Calculated properties

We ran r2SCAN+rVV10 on a short-circuited TaN(111)/Hf₀.₅Zr₀.₅O₂(001)/TaN(111) capacitor with a polar Pca2_1 film and Ta-terminated electrodes (8 cation planes thick, ordered alloy, rock-salt TaN strained to fit the film, abrupt single-domain model, polarization counted from cubic fluorite, with 1/2 O added and 1/2 H added for each outermost cation at its top interface, polarized away from the top interface) (remark: not checked against measurements; an electrode reconstructed) and found that its out-of-plane zero-field polarization of the structure at the film center, relative to cubic fluorite is 67.8 μC/cm2, its electric displacement D at the film center is 71.7 μC/cm2 and its mid-film strain along the film normal, referenced to bulk with identical in-plane lattice constants is -0.5 %.
When a Zn atom (neighbours O at 1.91, 2.03 and 2.05 Å; H at 1.67 Å; nearest metal Zn at 2.84 Å; 1.67 Å from the defect) at interstitial H (charge -1; as H on metal; nearest metals Zn at 1.7 Å, In at 2.1 Å, In at 3.0 Å, Zn at 3.3 Å and In at 3.9 Å) in non-crystalline In-Zn oxide of metal composition In:Zn = 2:1 is calculated with HSE06 on r2SCAN geometries (remark: such values missed their lab check; a learned potential made the glass; usually not the lowest form at this charge), the ⁶⁷Zn quadrupolar coupling constant C_Q is -20.1 MHz and the electric-field-gradient (EFG) asymmetry η is 0.77.
When the 24 Ga atoms in non-crystalline Ga-Zn oxide of metal composition Ga:Zn = 1:2 (pristine, quenched model 5) is calculated with LAK on r2SCAN geometries (remark: such values missed their lab check; a learned potential made the glass), the mean absolute ⁷¹Ga quadrupolar coupling constant C_Q over all sites is 16.1 MHz, the average magnitude of C_Q(⁷¹Ga) for the 18 Ga atoms bonded to 4 O is 15.5 MHz and the average magnitude of C_Q(⁷¹Ga) for the 5 Ga atoms bonded to 5 O is 17.9 MHz.
We ran PBEsol on the band of the Si-O stretch of OH bonded to Si (mixed with the bend of OH bonded to Si; motion of the slab's own bonds; the higher in wavenumber of 2 such; one mode per cell) at the reacting site before the step O-SiMe3* + SiH2(NEt2)2 → O-SiH2(NEt2)* + SiMe3(NEt2) (earlier: SiMe3(NMe2) binds at O-H and loses NMe2 as HNMe2) on OH-terminated α-cristobalite SiO₂(101) with 4.9 single Si-OH groups per nm² (cell area 1.6 nm²) and found that its mean length of the bonds involved in the stretch is 1.643 angstrom.
We ran ωB97M-V/C-PCM//B3LYP-D4 on the aqueous cleavage of the Si-N bond of Si(NH2)2(OH)-NHSiH3 (a cluster model of silicon nitride) by HF2⁻ (4 further explicit waters, etchant at 1 mol/L, associative path) (remark: this method missed its lab check; probably overstates the barrier, as another protonated group would leave first; ωB97M-V's Si-N barriers are far below those from measured etch rates) and found that its Gibbs free energy barrier at 25 °C (largest rise from the reactants or any preceding minimum) is 72.3 kJ/mol and its per-bond log10 TST rate (rate in s⁻¹) for 1 M etchant at T = 25 °C is 0.1.
When the elementary step SiH₃SiH₂* → SiH₃* + SiH₂* over the Si termination of Mo₃Si(110) in the presence of preadsorbed oxygen (5.9 atoms/nm²) (surface cell area 1.35 nm²) is calculated with harmonic transition-state theory on RPBE//rev-vdW-DF2 (remark: the layer rearranges into a higher form than its reference, and a lower one may exist), the log10 of the reverse reaction rate per site in s⁻¹ at unit coverages and 300 °C is 6.7.
We ran r2SCAN+rVV10 on an AbC BcA-stacked parallel bilayer of CdI₂-structured ZnBr₂ on SnSe₂ (registry given bottom first, anions in caps, strained to a shared lattice constant a) (remark: not checked against measurements) and found that its E_VBM − E_vac(top) at 0.24 of the way from Γ to M is -6.163 eV, its VBM weight on layer 1 from the bottom is 100 %, its VBM weight on layer 2 from the bottom is 0.00 %, its vacuum-aligned CBM at M (top-side vacuum reference) is -5.129 eV, its fraction of the CBM state localized on layer 1 from the bottom is 99 % and its fraction of the CBM state localized on layer 2 from the bottom is 1 %.
When Ru(acac)3* -> Ru(acac)2* + acac* on Ru(101̄5), CH₃ precoverage 4.1 per nm² (1.69 nm² cell, acac: acetylacetonate) is calculated with rev-vdW-DF2, the Ru–O distance in the transition state, breaking bond is 2.79 angstrom, the magnitude of the TS imaginary frequency with the slab atoms held fixed is 97 cm^-1, the net QTAIM charge on the adsorbate in the transition state is -1.67 e and the E_ZPE(TS) − E_ZPE(IS) is -0.06 eV.
We ran RPBE on r2SCAN geometries on a struck O lattice atom in InGaZnO₄ (layered, Ga/Zn ordering, b < a < c, PKA with 2 Ga and 2 Zn nearest neighbours, 182 atoms, 0 K, fired about 3° off the backward direction of one bond, 62° from the closest bond, 102° from [001], track passing 1.0 Å from the O atom 4.2 Å ahead, one simulation of a 15.7 eV kick) (remark: not checked against measurements; may be off, as a trajectory didn't conserve energy well; may depend on the k-points and the cell's size) and found that its excess potential energy ΔE_pot over the pristine lattice at the trajectory's highest-energy snapshot is 11.13 eV.
When Be/Sn co-doped zinc-blende AlN (4.17% Be and 4.17% Sn, as fractions of cation sites) (σ = 0, single SQS configuration, Al₄₄Be₂Sn₂N₄₈) is calculated with HSE06 on r2SCAN+rVV10 geometries (remark: not checked against measurements), the VBM relative to wurtzite, aligned at the anions is 0.20 eV and the CBO with respect to the wurtzite phase (anion-aligned, positive if higher than in wurtzite) is -0.67 eV.
When Ni(PF₃)₃(a) → Ni(PF₃)₂(a) + PF₃(a) at the Al-terminated Ni₂Al₃(101̄1) surface is calculated with RPBE//rev-vdW-DF2 (remark: this method puts whole depositions too far uphill; an adsorbate has partly split), the reaction energy relative to isolated adsorbed species, without coadsorbate interactions is -1.81 eV.
We ran HSE06 ΔSCF on r2SCAN+rVV10 geometries on a C atom (bonded to H, 2 C and Co; one of 5 alike) of intact adsorbed CoCp(CO)2 on amorphous Al2O3 with 7.2 OH per nm² (coverage 0.90 per nm²) (remark: not checked against measurements; one small patch, and a learned potential made the glass; the surface is metastable, as it has a lower form) and found that its core-level C 1s binding-energy shift (relative to C bonded to H, 2 C and Co in gaseous CoCp(CO)2) is -0.10 eV.